Calculated properties

At the LDA (VWN)+SOC level, Mg₂Pb₃S₃Se₂ (R3̄m) shows a reciprocal of the direction-averaged inverse hole effective mass of 0.199 m_e. At the TASK level, C₅H₆N₂O₄ (P1̄) ((010) biaxial strain, ε = +3%) shows a calculated smallest valence-to-conduction band gap at the same k-point of 4.024 eV. According to r²SCAN, NpAs (Fm3̄m) has a magnetization M of 1.95 μB per atom. At the r2SCAN+D3(BJ) level, BaBiTe2F (C2/m) shows a heat of formation of -1.79 eV/atom. According to WC, BaMg₂Au₂ (I4/mmm) (uniaxial [001] strain of +1.5%) has a density of electronic states g(E) within roughly 0.2 eV on either side of the Fermi level of 0.458 states/eV per atom. Experimentally, unstrained LiNbO3 (R3c) has a band gap of 4.0 eV (approximate). At the GW (G0W0 from HSE06) level, ilmenite-type LiNbO₃ (R3̄) (ε = +2.25% along [11̄00], all other strain components zero) shows a calculated band gap of 6.31 eV. At the PBEsol level, Ba₂SeH₂ (I4/mmm) (uniaxial [100] strain of +0.8%) shows a strain energy Es of 0.280 meV/atom and a uniaxial tensile stress (negative in compression) of 0.562 GPa. According to PBEsol, TiTaCo₅Pt (Pmm2) has a heat of formation of -0.40 eV/atom.